First-principles data

Crystal, Functional, Remark, Electronic energy of reaction [eV], "Gibbs reaction energy at 200 °C, all gases at 1 bar each [eV]", "Gibbs reaction energy at 300 °C, all gases at 1 bar each [eV]", "Gibbs reaction energy at 400 °C, all gases at 1 bar each [eV]"
the reaction Ti(CH3CH(CH3)O)4(g) + 2/3 Si3H8(g) → TiSi2(s) + 4 CH3C(CH3)O(g) + 14/3 H2(g), rev-vdW-DF2, "this method missed its lab check, putting depositions too far uphill", 5.04, -0.38, -1.34, -2.30